Calculated properties

According to PET-OMAD-S (machine-learned potential), Mg2CuAgSb2 (P-4m2) has a bulk modulus of 66 GPa. At the PET-OMAD-S (machine-learned potential) level, chalcopyrite-type BeSiP2 shows a bulk modulus of 93 GPa. According to MACE-MPA-0 (machine-learned potential), TaRuRhNi (Pmmm) has a bulk modulus of 274 GPa. At the HSE03 level, CaNi2InZn2 (P-3m1) shows a bulk modulus of 65 GPa. At the PET-OMAD-S (machine-learned potential) level, Cr3Si-type Nb3Sb (pressure: 4 GPa) shows a bulk modulus of 183 GPa. According to PBEsol, Ta2W2Nb (C2/m) has a bulk modulus of 243 GPa. As measured, TiN (Fm-3m) has a bulk modulus of 318 GPa (rock-salt). At the r²SCAN level, rock-salt TiN (Fm-3m) shows a bulk modulus of 296 GPa. At the MACE-MPA-0 (machine-learned potential) level, Cs2CdSe2 (Ibam) shows a bulk modulus of 16 GPa.